Calculated properties

When a Ga atom (with a share of the trapped electrons; neighbours O at 1.88, 1.97 and 2.03 Å; nearest metal Ga at 2.52 Å; 1.51 Å from the defect) at an O vacancy with one H 2.2 Å away (charge -1; as H on metal; the missing O was bonded to 3 Ga; the metals nearest to the vacant site are Ga at 1.5 Å, Ga at 1.6 Å, Ga at 2.2 Å, In at 3.2 Å and Ga at 3.4 Å) in amorphous In-Ga mixed oxide with a molar In-to-Ga ratio of 1:5 is calculated with r²SCAN (remark: not checked against measurements; a learned potential made the glass; metals trap two of the electrons, and in HSE06 such forms are almost never as stable as charge +1; without the cell's charged background, about 0.2 eV higher per unit of positive charge; with the core hole its sign may differ), the initial-state Ga 1s core-level binding energy shift relative to the Ga average in the defect-free film is 0.10 eV and the Ga 1s binding energy shift in the initial-state approximation, relative to the same atom without the defect is 0.01 eV.
We ran r²SCAN on a Ga atom (bonded to 4 O; 3.80 Å from the defect) at an O vacancy with one H 3.9 Å away (charge -1; as H on metal; the missing O was bonded to 1 In, 2 Ga and 1 Zn; the metals nearest to the vacant site are Zn at 1.5 Å, Ga at 1.8 Å, Ga at 2.1 Å, Zn at 2.6 Å and In at 3.6 Å) in amorphous multicomponent oxide with In, Ga and Zn cations in a mole ratio of 2:3:1 (remark: not checked against measurements; a learned potential made the glass; metals trap two of the electrons, and in HSE06 such forms are almost never as stable as charge +1; without the cell's charged background, about 0.2 eV higher per unit of positive charge; with the core hole its sign may differ) and found that its initial-state Ga 1s core-level binding energy shift relative to the Ga average in the defect-free film is 0.32 eV and its Ga 1s binding energy shift in the initial-state approximation, relative to the same atom without the defect is 0.24 eV.